Computed values

free-standing (001) slab of polar orthorhombic (Pca21) HfO2 with 2 cation layers, polar axis c, with 2 H2O taken up on each face per 26 Å² cell, faces named by its polarization as cut by r²SCAN on r²SCAN+rVV10 geometries (remark: not checked against measurements) -> energy of the crystal that it was cut from relative to the bulk monoclinic (P21/c) phase 61.7 meV per cation
a free-standing (011) film of 8 cation layers cut from polar orthorhombic (Pca21) Hf0.5Zr0.5O2, polar axis c, Hf and Zr in alternate planes, with 2 × (OH⁻ added on the positive face and H⁺ added on the negative face) per 37 Å² cell by r²SCAN+rVV10 (remark: not checked against measurements) -> energy of the crystal that it was cut from relative to the bulk monoclinic (P21/c) phase 38.7 meV per cation
free-standing (011) slab of polar orthorhombic (Pca21) ZrO2 with 8 cation layers, polar axis c, with 4 H2O taken up on each face per 38 Å² cell by r²SCAN on r²SCAN+rVV10 geometries (remark: not checked against measurements) -> energy of the crystal that it was cut from relative to the bulk monoclinic (P21/c) phase 50.0 meV per cation